We ran r2SCAN+rVV10 with HSE06 band edges on a ZrCl₂ (0001)/ZnO (0001)A heterostructure and found that its valence band offset Ev(film) − Ev(substrate) is 1.46 eV and its conduction band offset Ec(film) − Ec(substrate) is 0.309 eV.
We ran r2SCAN+rVV10 with HSE06 band edges on a NaRhO₂ (0001)/hexagonal MoTe₂ (0001) heterostructure and found that its valence band offset Ev(film) − Ev(substrate) is -0.229 eV and its conduction band offset Ec(film) − Ec(substrate) is 1.81 eV.
When Fm-3m PbS(100) on Fm-3m Rb2Se(111) is calculated with r2SCAN+rVV10 with HSE06 band edges, the valence band offset Ev(film) − Ev(substrate) is 0.799 eV and the conduction band offset Ec(film) − Ec(substrate) is -1.39 eV.
When F-43m ZnS(110) on P63mc MgTe(11-20) is calculated with r2SCAN+rVV10 with HSE06 band edges, the valence band offset Ev(film) − Ev(substrate) is -0.580 eV and the conduction band offset Ec(film) − Ec(substrate) is -0.289 eV.